Computed values

Crystal & Space group & Method & Remark & Result \\
\hline
SnZnZr & P6$_{3}$/mmc & AM05 & - & volume per atom 19.1 Å³ per atom \\
ordered Al$_{0.25}$In$_{0.75}$OCl & Fmm2 & r2SCAN+D3(BJ) & - & average nearest-neighbor distance around Al (CN = 6) 2.096 Å \\
Ge$_{5}$SnS$_{5}$Te & P3m1 & DFT-LDA & - & volume per atom 21.5 Å³ per atom \\
La$_{2}$CaSbN & P4/mmm & r2SCAN meta-GGA & - & DOS near E$_{F}$ (about ±0.2 eV) 0.621 states/eV per atom; direction-averaged Drude plasma frequency 4.332 eV; intraband plasma energy for polarisation parallel to the basal plane 4.277 eV; Drude plasma energy ħω_p along the c axis 4.439 eV; direction-averaged ρλ 14.86 10⁻¹⁶ Ω m²; ρλ perpendicular to the c-axis 14.92 10⁻¹⁶ Ω m² \\
ZnKSb & P$\bar{6}$m2 & SCAN0 & - & theoretical energy gap 1.84 eV \\
CoIrSrSi$_{2}$ & I$\bar{4}$m2 & optPBE-vdW & - & heat of formation -0.68 eV per atom \\
MoBaS$_{4}$ & I4$_{1}$/a & r2SCAN meta-GGA & - & theoretical energy gap 1.32 eV \\
Sn$_{3}$Al$_{2}$Ba & P6/mmm & TM & doubtful: it includes the strain energy of another functional's geometry & heat of formation -0.19 eV per atom \\